Si substituting for Zn, with H added, near the a-Al2O3/a-InGaZn4O7 interface, distance from interface 1 into the amorphous InGaZn4O7: 2.6 Å by HSE06 hybrid DFT (remark: one site in one model; not checked against measurements) => E_B, positive when bound, relative to interstitial H 6.9 Å deep in amorphous InGaZn4O7, E_F = E_CBM of amorphous InGaZn4O7 -0.53 eV